Computed values

Ti3TaC (C2/m) / r2SCAN+SOC / density of states within about 0.4 eV of the Fermi energy 0.880 states/eV per atom
VCuGa2 (P4/mmm), Ag_Cu defect, 1 of 8 replaced / r2SCAN meta-GGA / density of states within about 0.4 eV of the Fermi energy 0.345 states/eV per atom
PdNi3Ga3Al (R3), neutral V_Al defect, calculated in a cell of 32 atoms / r2SCAN+rVV10 / density of states within about 0.4 eV of the Fermi energy 0.451 states/eV per atom
Mg9Si5 (P63/m), Sb substituting for Si (site 1 of 3), 1 in 10 / r2SCAN+SOC / density of states within about 0.4 eV of the Fermi energy 0.154 states/eV per atom
Fe3Pt2Ni5 (P2/m) / DFT (PBEsol) / density of states within about 0.4 eV of the Fermi energy 1.026 states/eV per atom / DOS spin polarization near EF -40.90 % / largest single-site spin moment (m_max) 2.741 μ_B
Ca2IrInN (P4/mmm) / OFR2 / density of states within about 0.4 eV of the Fermi energy 0.452 states/eV per atom
SrPt3Al2 (P6/mmm), Ge substituting for Al, 1 in 12 / r2SCAN meta-GGA / density of states within about 0.4 eV of the Fermi energy 0.283 states/eV per atom
Ta5Mo (C2/m), Hf substituting for Ta (site 3 of 3), 1 in 20 / DFT (PBEsol) / density of states within about 0.4 eV of the Fermi energy 1.104 states/eV per atom
Ca2Mg3Ag (P6_3/mmc) / HISS / density of states within about 0.4 eV of the Fermi energy 0.499 states/eV per atom
V2Pt3 (I4/mmm), neutral Pt_V defect, calculated in a cell of 25 atoms / DFT (PBEsol) / density of states within about 0.4 eV of the Fermi energy 0.874 states/eV per atom
AgZnGa (I4mm) / SOGGA11 / density of states within about 0.4 eV of the Fermi energy 0.242 states/eV per atom
Ti5NbIr6 (Immm), neutral V_Ti defect (next to 8 Ir, 2 Nb and 2 Ti), calculated in a cell of 24 atoms / DFT (PBEsol) / density of states within about 0.4 eV of the Fermi energy 0.698 states/eV per atom